First-principles data

Sc2InAlO6 (scandium indium aluminum oxide) [R3, no. 146], 46% unlike-species pairs, R3 ordering by DFT (PBE) -> calculated VBM–CBM gap 4.16 eV
Sc2YAlN4 (scandium yttrium aluminum nitride) [P4/mmm, no. 123] by HSE06 hybrid DFT -> calculated VBM–CBM gap 1.15 eV
In3GaSe4 [P3m1], -0.75% uniaxial strain along [1-100] by HSE06@PBE -> calculated VBM–CBM gap 1.01 eV
Zn4SeS3 [P-43m] by DFT-LDA -> calculated VBM–CBM gap 2.01 eV
InGaAlP3 (indium gallium aluminum phosphide) [P3m1, no. 156] by PW91 -> calculated VBM–CBM gap 1.00 eV
ordered In0.4Ga0.6As [R3m, no. 160], (0001)-plane biaxial strain: -2% by DFT (PBE) -> calculated VBM–CBM gap 0.00 eV; vs measured: In0.4Ga0.6As (alloy, F-43m): band gap = 0.9 eV (polycrystal, direct, n-type, extrapolated to 0 K, optical absorption)
Al2 As1 Ga1 P2 [P3m1, no. 156] by GW (G₀W₀@PBE) -> calculated VBM–CBM gap 1.81 eV
MoWAl2N4 (molybdenum tungsten aluminum nitride) [P3m1, no. 156] by revPBE -> calculated VBM–CBM gap 0.00 eV
C1 Si1 [P3m1, no. 156], (10-10)-plane biaxial strain: -1.5% by DFT (PBE) -> calculated VBM–CBM gap 1.62 eV; vs measured: unstrained C1 Si1 (4H, P63mc): band gap = 3.26 eV (indirect)
Y2GaCd2As (yttrium gallium cadmium arsenide) [Amm2, no. 38] by DFT (PBE) -> calculated VBM–CBM gap 0.00 eV
Mn2NiAuSb2 (manganese nickel gold antimonide) [R3m, no. 160], (0001)-plane biaxial strain: +1% by DFT (PBE) -> calculated VBM–CBM gap 0.00 eV
RbLuSe2 (rubidium lutetium selenide) [R-3m, no. 166], strained +6.75% in shear between [11-20] and [1-100] by PW91 -> calculated VBM–CBM gap 1.79 eV
intermetallic W2CuAl5 [P4/mmm, no. 123], +1.6% strain along the [100] axis, no transverse cell relaxation by DFT (PBE) -> calculated VBM–CBM gap 0.00 eV
SnPbSTe [R3m], at 6 GPa by DFT-LDA (remark: doubtful: the gap is so narrow that the bands may be crossed or inverted) -> calculated VBM–CBM gap 0.08 eV
O3 Pb1 Se1, 2D slab by r²SCAN+SOC -> calculated VBM–CBM gap 3.97 eV
MgGaAlO4 (magnesium gallium aluminum oxide) [Imma, no. 74], +3% biaxial (001) strain at constant perpendicular cell length by HSE06@PBE -> calculated VBM–CBM gap 5.09 eV